First-principles data

The (1 1 1) facet of GeSe$_{2}$ in Fdd2 was studied in r2SCAN+rVV10, where its E$_{surf}$ equals 0.24 J/m².